DFT results

HSE06 gives interstitial O near the interface of SiO2 on 4H-SiC(1-100) (0.1 Å into the amorphous SiO2 from interface 2, bonded to 1 C + 2 Si at charge +2, bonded to 2 Si at charge -2) (remark: one site in one model; one charge is only metastable; its rebonding leaves an atom further out short of a bond; its depth differs with its charge; this method missed its lab check; includes rebonding) a fixed-geometry -1 → 0 level above the valence-band edge of 4H-SiC of 0.63 eV, a Franck-Condon shift in the final state of the -1 → 0 charge transition of 2.79 eV and a total mass-weighted displacement, 0/-1 of 12.5 amu^½ Å.